1. the reaction NiI2* → NiI* + I* on Al-terminated Ni2Al3(10-11): rev-vdW-DF2 d$_{TS}$(Ni-I), breaking bond 3.85 Å, TS imaginary mode frequency with a frozen slab (absolute value) 16 cm-1, q$_{Bader}$(ads) at the TS -2.80 e, ΔE$_{ZPE}$‡ for the forward reaction 0.00 eV